crystal  space group  functional  result
Mo2RuB2  Pnnm, no. 58  r2SCAN  plasma frequency 3.55 eV; square root of the mean-square Fermi velocity 2.83 ×10⁵ m/s; product of electrical resistivity ρ and carrier mean free path λ 12.4 ×10⁻¹⁶ Ω m²; min. plasma freq. 2.86 eV; ω_p,max 4.08 eV; ρλ product along the best axis 8.92 ×10⁻¹⁶ Ω m²
rock salt LaAs  Fm-3m, no. 225  r2SCAN+rVV10  plasma frequency 0.31 eV; square root of the mean-square Fermi velocity 2.77 ×10⁵ m/s
Ca3Pd4Ga2  C2/m, no. 12  r2SCAN  plasma frequency 4.64 eV; square root of the mean-square Fermi velocity 6.27 ×10⁵ m/s; product of electrical resistivity ρ and carrier mean free path λ 15.5 ×10⁻¹⁶ Ω m²; min. plasma freq. 2.80 eV; ω_p,max 6.46 eV; ρλ product along the best axis 8.90 ×10⁻¹⁶ Ω m²
Mn3Pd2Au3  P-62m, no. 189  r2SCAN  plasma frequency 4.16 eV; square root of the mean-square Fermi velocity 6.28 ×10⁵ m/s; product of electrical resistivity ρ and carrier mean free path λ 19.0 ×10⁻¹⁶ Ω m²; min. plasma freq. 3.85 eV; ω_p,max 4.71 eV; ρλ product along the best axis 15.8 ×10⁻¹⁶ Ω m²